First-principles data

Fe$_{4}$B$_{3}$(001) slab (C2/c), 7.5 Å slab by DFT-PBE => magnetization M 0.94 μB/atom
Al$_{2}$CoIr(110) slab (P4/mmm), 8.3 Å slab by DFT-PBEsol => magnetization M 0.00 μB/atom
NiFe$_{2}$NO (I4mm) by DFT-PBE => magnetization M 1.38 μB/atom
FeMgF$_{4}$(010) slab (Cmmm), 10.2 Å slab by WC => magnetization M 0.67 μB/atom